Calculated properties

At the r2SCAN+rVV10 level, Ca-Ge codoped zincblende GaN with 12.5% and 12.5% of the cations replaced, respectively (zero external stress, random alloy modelled by one Ga36Ca6Ge6N48 SQS) shows an ECN of N of 3.7 and a mean bond length at N sites of 1.950 Å.